Computed values

Er2FeCo2 (Cmce) was studied in r2SCAN, where its volume equals 17.3 Å³/atom.
LiMg15 (P-6m2) was studied in r2SCAN, where its volume equals 22.4 Å³/atom.